Computed values

PBE+D3(BJ) run on MgSn5O6 (space group Pmm2) (remark: without LO-TO splitting) finished: highest phonon wavenumber at q = 0 (without LO–TO splitting) = 604 cm^-1
MACE-MPA-0 (machine-learned potential) run on ordered In0.2Ga0.4Al0.4Sb (space group R3m) (remark: without LO-TO splitting) finished: highest phonon wavenumber at q = 0 (without LO–TO splitting) = 289 cm^-1
PBEsol run on NiZnSn2 (space group P-3m1) (remark: without LO-TO splitting) finished: highest phonon wavenumber at q = 0 (without LO–TO splitting) = 236 cm^-1
SevenNet-0 (machine-learned potential) run on ordered W0.5Mo0.5Si2 (space group C2/m) (remark: without LO-TO splitting) finished: highest phonon wavenumber at q = 0 (without LO–TO splitting) = 343 cm^-1